{"compound": "WTe2", "space_group": "Pmn21", "method": "r2SCAN with spin–orbit coupling", "remark": "The undoped crystal's own electrons and holes change the coefficient by 10 μV/K or more up to 10²⁰ per cm³ at 300 K, up to 10²¹ at 600 K and up to 10²¹ at 900 K, and the second set's often at heavier doping and lower temperature too. Those values, of which some even have their sign reversed, hang on the overlap, and on giving electrons and holes the same relaxation time. r2SCAN can close a real gap. HSE06 gives these bands no gap", "undoped Seebeck coefficient (300 K) [μV/K]": -19, "undoped Seebeck coefficient (600 K) [μV/K]": -33, "undoped Seebeck coefficient (900 K) [μV/K]": -31}
{"compound": "InCa", "space_group": "Pm-3m, no. 221", "method": "r2SCAN", "rms displacement along one axis at 298 K (Ca) [Å]": 0.123, "rms displacement along one axis at 298 K (In) [Å]": 0.141}
{"compound": "Pd4Se", "space_group": "P-42_1c, no. 114", "system": "at T = 300 K", "method": "r2SCAN", "frequency below which heat is carried in 100 nm grains (50%) [cm-1]": 48, "frequency below which heat is carried in 100 nm grains (90%) [cm-1]": 121}
{"compound": "monoclinic NbAlO4", "space_group": "C2/m, no. 12", "system": "at T = 600 K", "method": "r2SCAN", "lattice thermal conductivity (a) [W/(m K)]": 4.9, "lattice thermal conductivity (b) [W/(m K)]": 6.8, "lattice thermal conductivity (c) [W/(m K)]": 5.5}
{"compound": "Ru2CaP2", "space_group": "I4/mmm, no. 139", "system": "conduction electrons", "method": "HSE06 with spin–orbit coupling", "Seebeck coefficient at 300 K (doping 1e+18 per cm³) [μV/K]": -1, "Seebeck coefficient at 300 K (doping 1e+19 per cm³) [μV/K]": -1, "Seebeck coefficient at 300 K (doping 1e+20 per cm³) [μV/K]": -1, "Seebeck coefficient at 300 K (doping 1e+21 per cm³) [μV/K]": -1}
{"compound": "Fe-langasite TaFe3Sr3Si2O14", "method": "r2SCAN+U", "vibrational free energy (50 K) [meV/atom]": 71, "vibrational free energy (100 K) [meV/atom]": 69, "vibrational free energy (200 K) [meV/atom]": 59, "vibrational free energy (298 K) [meV/atom]": 41, "vibrational free energy (600 K) [meV/atom]": -49, "vibrational free energy (1000 K) [meV/atom]": -222}
{"compound": "Ti4SrO8", "space_group": "P-1, no. 2", "method": "r2SCAN+U", "remark": "without LO-TO splitting", "highest zone-center phonon frequency [cm⁻¹]": 671}
{"compound": "Co3ZnF8", "space_group": "C222, no. 21", "method": "r2SCAN+U and HSE06", "elastic constant (C11) [GPa]": 77.4, "elastic constant (C12) [GPa]": 38.4, "elastic constant (C13) [GPa]": 50.1, "elastic constant (C22) [GPa]": 79.5, "elastic constant (C23) [GPa]": 42.1, "elastic constant (C33) [GPa]": 129}
{"compound": "TmWO4Cl", "space_group": "P-1", "system": "at 300 K", "method": "r2SCAN", "lattice thermal conductivity (a) [W/(m K)]": 2.4, "lattice thermal conductivity (b) [W/(m K)]": 2.7, "lattice thermal conductivity (c) [W/(m K)]": 2.5}
{"compound": "ordered CuGa0.5Al0.5Te2", "space_group": "I-4, no. 82", "method": "r2SCAN+rVV10 and r2SCAN", "elastic constant (C11) [GPa]": 82.0, "elastic constant (C12) [GPa]": 46.1, "elastic constant (C13) [GPa]": 46.9, "elastic constant (C33) [GPa]": 81.8, "elastic constant (C44) [GPa]": 37.2, "elastic constant (C66) [GPa]": 37.1}
{"compound": "WTaAgO6", "space_group": "R3, no. 146", "method": "r2SCAN", "remark": "signs depend on the cell's orientation", "second-harmonic coefficient (d33) [pm/V]": -16.2, "second-harmonic coefficient (d31) [pm/V]": -13.8, "second-harmonic coefficient (d11) [pm/V]": -9.41, "second-harmonic coefficient (d22) [pm/V]": -8.01}
{"compound": "AlSrSi", "space_group": "P-6m2, no. 187", "method": "r2SCAN", "plasma energy (a) [eV]": 4.3, "plasma energy (c) [eV]": 3.2}
{"compound": "BaSiTeO6", "space_group": "P-31c, no. 163", "system": "at T = 600 K", "method": "r2SCAN", "median speed (heat carriers along the best direction) [km/s]": 2.2, "median lifetime (heat carriers along the best direction) [ps]": 4.6}
{"compound": "InScAg2O4", "space_group": "P-3m1, no. 164", "method": "r2SCAN", "highest polar longitudinal frequency [cm-1]": 671}
{"compound": "Ca2GeP2", "space_group": "Cmc2_1, no. 36", "method": "r2SCAN", "remark": "signs depend on the cell's orientation", "electrons' part of the Pockels coefficient (r33) [pm/V]": -3.51, "electrons' part of the Pockels coefficient (r51) [pm/V]": -0.65, "electrons' part of the Pockels coefficient (r42) [pm/V]": -0.67, "electrons' part of the Pockels coefficient (r23) [pm/V]": -0.66, "electrons' part of the Pockels coefficient (r13) [pm/V]": -0.56}
{"compound": "LiCdBO3", "space_group": "P-1", "system": "at 300 K", "method": "r2SCAN", "frequency below which heat is carried (50%) [cm-1]": 50, "frequency below which heat is carried (90%) [cm-1]": 99}
{"compound": "BaAsF5", "space_group": "P-1, no. 2", "method": "r2SCAN", "remark": "without LO-TO splitting", "highest zone-center phonon frequency [cm⁻¹]": 606}
{"compound": "RbVO6S", "space_group": "P2_12_12_1, no. 19", "method": "r2SCAN", "largest shear thickness coupling k2 [%]": 0.1, "largest clamped film e31f [C/m²]": 0.07, "largest harvesting figure [GPa]": 0.04}
{"compound": "Zn3SeS2", "space_group": "Cc", "method": "r2SCAN", "static dielectric constant": 8.9}
{"compound": "AgC2O2", "space_group": "P21/c", "method": "r2SCAN+rVV10 and r2SCAN", "electron Frohlich coupling": 2.42, "electron polaron binding [meV]": 77, "electron polaron mass [m_e]": 0.94, "hole Frohlich coupling": 5.24, "hole polaron binding [meV]": 172, "hole polaron mass [m_e]": 11}
{"compound": "SnAg2BaSe3S", "space_group": "P1, no. 1", "method": "HSE06", "electronic permittivity": 6.44, "refractive index": 2.54, "birefringence": 0.249, "reflectance below the gap": 0.189, "electronic polarisability [Å³ per formula unit]": 33.3}
{"compound": "CdCl2-type CoCl2", "space_group": "R-3m", "system": "at 600 K", "method": "r2SCAN+U+rVV10", "lattice thermal conductivity within one 100 nm grain (a) [W/(m K)]": 3.3, "lattice thermal conductivity within one 100 nm grain (b) [W/(m K)]": 3.3, "lattice thermal conductivity within one 100 nm grain (c) [W/(m K)]": 0.49}
{"compound": "Ti2Ni2GaBi", "space_group": "I-42d", "system": "at 600 K", "method": "r2SCAN", "lattice thermal conductivity [W/(m K)]": 4.2, "isotopically pure lattice thermal conductivity [W/(m K)]": 4.2, "lattice thermal conductivity in 100 nm grains [W/(m K)]": 2.8, "lattice thermal diffusivity [mm²/s]": 1.7, "isochoric heat capacity [MJ/(m³ K)]": 2.43, "heat capacity weighted anharmonic linewidth percent of frequency": 1.4}
{"compound": "vacancy-ordered double perovskite Cs2TeCl6", "method": "HSE06", "electronic permittivity": 3.27, "refractive index": 1.81, "birefringence": 0.000, "reflectance below the gap": 0.083, "electronic polarisability [Å³ per formula unit]": 28.6}